SrNiOTe (No. 63) was studied in PBEsol, where its longest distance from Sr to its first shell of neighbours equals 2.573 Å. Within PBEsol, BaSrSnTiO6 (No. 47) (+1.5% [001] uniaxial strain) is found to have a longest distance from Sr to its first shell of neighbours of 2.888 Å and a mean transverse strain of -0.358 %.